DFT results

In4Ga3P6As (space group No. 8), shear strain of +3.38% between the [010] and [100] directions by r2SCAN → mean distance to the nearest neighbour 2.432 Å, shortest distance from As to its first shell of neighbours 2.450 Å, longest distance from As to its first shell of neighbours 2.633 Å
Ga2Al2GeO8 (space group C2/m), +2.4% uniaxial strain along [001], other dimensions held by PBE → mean distance to the nearest neighbour 1.837 Å, shortest distance from O to its first shell of neighbours 1.773 Å, longest distance from O to its first shell of neighbours 1.974 Å
PdAu3Sn (space group No. 156), ε_biax = -2.25% in the (0001) plane, all other strains zero by r2SCAN → mean distance to the nearest neighbour 2.698 Å, shortest distance from Sn to its first shell of neighbours 2.734 Å, longest distance from Sn to its first shell of neighbours 3.230 Å
zirconium disulfide, nanosheet, ε_biax = -1% in plane by PBEsol → mean distance to the nearest neighbour 2.542 Å, height between the outermost atoms 2.934 Å, shortest distance from S to its first shell of neighbours 2.542 Å, longest distance from S to its first shell of neighbours 2.542 Å
strontium aluminum niobate (space group No. 123), fixed Sr2ScNbO6 cell by r2SCAN → mean distance to the nearest neighbour 2.146 Å, mean distance from the Al site to its 6 nearest neighbours 2.038 Å
Ga2Al3As5 (space group No. 160), ε_biax = -4.5% in the (10-10) plane, all other strains zero by PBE → mean distance to the nearest neighbour 2.400 Å, shortest distance from Al to its first shell of neighbours 2.395 Å, longest distance from Al to its first shell of neighbours 2.430 Å
Pd4SiGe3 (space group No. 6), fixed Ni4SiGe3 cell by PBEsol → mean distance to the nearest neighbour 2.364 Å, mean distance from the Pd site to its 10 nearest neighbours 2.531 Å
NbMo3 (space group No. 166), fixed WMo3 cell by PBEsol → mean distance to the nearest neighbour 2.717 Å, mean distance from the Nb site to its 8 nearest neighbours 2.717 Å
potassium fluoride (space group No. 225), ε_biax = +3.6% in the (111) plane, all other strains zero by PBE → mean distance to the nearest neighbour 2.776 Å, shortest distance from K to its first shell of neighbours 2.776 Å, longest distance from K to its first shell of neighbours 2.776 Å
Ba3SrO2I4 (space group Cm), -3.6% uniaxial strain along [010], other dimensions held by PBE → mean distance to the nearest neighbour 2.878 Å, shortest distance from O to its first shell of neighbours 2.374 Å, longest distance from O to its first shell of neighbours 2.534 Å
L12 MnZn3, fixed VZn3 cell by PBE → mean distance to the nearest neighbour 2.700 Å, mean distance from the Mn site to its 12 nearest neighbours 2.700 Å
As3N5 (space group No. 44), fixed P3N5 cell by r2SCAN → mean distance to the nearest neighbour 1.766 Å, mean distance from the As site to its first shell of neighbours 1.784 Å
CoV2S2Se2 (space group No. 8), ε_biax = +1% in the (001) plane, all other strains zero by LDA → mean distance to the nearest neighbour 2.303 Å, shortest distance from V to its first shell of neighbours 2.260 Å, longest distance from V to its first shell of neighbours 2.810 Å
NbOBrI, nanosheet, ε_biax = +1.5% in plane by PBE → mean distance to the nearest neighbour 2.276 Å, height between the outermost atoms 4.561 Å
NaTi2CAs (space group No. 99), fixed NaTi2CP cell by PBEsol → mean distance to the nearest neighbour 2.244 Å, mean distance from the As site to its 4 nearest neighbours 2.548 Å
Hf2ZrSiO8 (space group Amm2), on the lattice of Hf2ZrTiO8 by PBEsol → mean distance to the nearest neighbour 1.939 Å, mean distance from the Si site to its 4 nearest neighbours 1.850 Å
CdSnO2 (space group Imma), on the lattice of MgSnO2 by PBE+D3(BJ) → mean distance to the nearest neighbour 2.194 Å, mean distance from the Cd site to its 4 nearest neighbours 2.244 Å
LiIrAl2 (space group No. 225), fixed LiIrGa2 cell by PBE → mean distance to the nearest neighbour 2.642 Å, mean distance from the Al site to its 8 nearest neighbours 2.642 Å
KLi6BiO6 (space group No. 166), +1.5% strain along the [1-100] axis, no transverse cell relaxation by PBE → mean distance to the nearest neighbour 2.067 Å, shortest distance from O to its first shell of neighbours 1.972 Å, longest distance from O to its first shell of neighbours 2.171 Å
PbSb (space group No. 225), fixed PbBi cell by PBE → mean distance to the nearest neighbour 3.268 Å, mean distance from the Sb site to its 6 nearest neighbours 3.268 Å
Cd4P2Se (space group No. 187), fixed Cd4As2Se cell by r2SCAN → mean distance to the nearest neighbour 2.555 Å, mean distance from the P site to its 4 nearest neighbours 2.595 Å
Ni2Cu5 (space group No. 12), ε_biax = +3.6% in the (001) plane, all other strains zero by PBEsol → mean distance to the nearest neighbour 2.514 Å, shortest distance from Cu to its first shell of neighbours 2.512 Å, longest distance from Cu to its first shell of neighbours 2.592 Å
Y2Sc2GaN5 (space group R3m), -3% biaxial strain in the (0001) plane, other dimensions held by PBEsol → mean distance to the nearest neighbour 2.220 Å, shortest distance from N to its first shell of neighbours 2.149 Å, longest distance from N to its first shell of neighbours 2.334 Å
K4AlTaCl12 (space group No. 166), ε_biax = +2.4% in the (10-10) plane, all other strains zero by PBEsol → mean distance to the nearest neighbour 2.512 Å, shortest distance from K to its first shell of neighbours 3.051 Å, longest distance from K to its first shell of neighbours 3.562 Å